At the HSE06 level, Ba4Hf3O10 (I4/mmm) shows a calculated band gap of 5.2 eV.
According to HSE06, Ag1 Cl4 Rb1 Zn1 (P2<sub>1</sub>/m, no. 11) has a calculated least direct gap of 4.59 eV and a calculated band gap with spin-orbit coupling of 4.53 eV.
At the r2SCAN level, RbPt3 (Pmmn) shows a unscreened plasma energy of free electrons of 4.44 eV, a least unscreened plasma energy over polarisations of 0.40 eV, a lowest plasmon of 6.90 eV, a plasmonic quality −ε1/ε2 at 633 nm of 0.98, a sunlight absorbed by an opaque piece of 43 % and a daylight through a 10 nm film of 43 %.
At the r2SCAN level, Ca4MgSn3 (I4/mcm) shows a plasma frequency of 2.52 eV, a rms Fermi velocity of 2.78 ×10⁵ m/s, a resistivity times mean free path of 29.2 ×10⁻¹⁶ Ω m², a lowest plasma frequency of 1.98 eV, a highest plasma frequency of 3.35 eV and a resistivity times mean free path along best axis of 22.9 ×10⁻¹⁶ Ω m².
According to r2SCAN+rVV10, Ba3 La1 S6 Sc1 (R-3c, no. 167) has an electrons per atom (filled shells, S 3p) of 5.1 and a band centre from the valence band top (filled shells, S 3p) of -1.40 eV.
According to r2SCAN+rVV10, Bi1 C1 O3 (R-3m, no. 166) has a bulk modulus of 61 GPa.
According to r2SCAN, Zr3PdPt2In2Ga (Amm2) has a formation energy of -0.9 eV/atom.
At the r2SCAN+rVV10 level, 1T-chromium diselenide shows a net magnetic moment of 0.8 μB/atom.